First-principles data

ordered In2Sb0.5As2.5 in Imm2
functional: SG4
formation enthalpy: 0.02 eV per atom

potassium hexafluoroplumbate in P-3m1
functional: DFT (r2SCAN)
formation enthalpy: -2.62 eV per atom

La3Bi6Sb2As in C2/m
functional: DFT-LDA
remark: doubtful: it includes the strain energy of another functional's geometry
formation enthalpy: -0.62 eV per atom

TlCdInBr6 in P312
functional: DFT (r2SCAN)
formation enthalpy: -1.14 eV per atom

NbPd2 in Immm
functional: DFT (PBEsol)
formation enthalpy: -0.46 eV per atom

W3Si4 in I4/mmm
functional: DFT (PBEsol)
formation enthalpy: -0.39 eV per atom

PoCl in C2/m
functional: DFT-LDA
remark: doubtful: it relaxed to a cell whose proportions differ from the given one's by over 8%
formation enthalpy: -0.54 eV per atom

Sr2HfZrP4 in P2/m
functional: DFT (PBEsol)
formation enthalpy: -1.25 eV per atom

MgZn7Ge4 in P-43m
functional: WC
formation enthalpy: 0.05 eV per atom

InGaTe5 in I-4
functional: DFT (PBEsol)
formation enthalpy: -0.20 eV per atom

CoPt3Si8 in Pm-3m
functional: SOGGA
formation enthalpy: -0.59 eV per atom

Ta2Nb2CN in P3m1
functional: PET-OMat-S (machine-learned potential)
formation enthalpy: -0.70 eV per atom

Ca2CdZnSe4 in R3m
functional: MS-PBEl
formation enthalpy: -1.14 eV per atom

In5NP2As2 in R3m
functional: MACE-MPA-0 (machine-learned potential)
formation enthalpy: -0.07 eV per atom

Cd2Hg2ZnSe5 in R3m
functional: PET-OMat-S (machine-learned potential)
formation enthalpy: -0.45 eV per atom

Cd2BiSbO6 in R-3
functional: SevenNet-0 (machine-learned potential)
formation enthalpy: -1.26 eV per atom

HfZrN in Cmmm
functional: hybrid DFT (HSE06)
formation enthalpy: -1.31 eV per atom

Nb2Ru2CN in Pm
functional: vdW-DF2
formation enthalpy: -0.18 eV per atom

IrInS in Pmn2_1
functional: DFT (PBEsol)
formation enthalpy: -0.34 eV per atom

Pb3HgS2Se2 in R3m
functional: DFT (PBEsol)
formation enthalpy: -0.42 eV per atom

Ta5Si in R-3m
functional: SevenNet-0 (machine-learned potential)
formation enthalpy: -0.10 eV per atom
expt.: Ta5Si (phase not stated): formation enthalpy = -135 kJ/mol (298 K)

GaAl4As2Sb3 in I-4m2
functional: DFT (PBEsol)
formation enthalpy: -0.18 eV per atom

ordered Ba2Sb0.75As0.25 in Amm2
functional: WC
remark: doubtful: it includes the strain energy of another functional's geometry
formation enthalpy: -0.96 eV per atom

ordered ZnGa0.5Al0.5 in C2/m
functional: DFT (PBEsol)
formation enthalpy: 0.03 eV per atom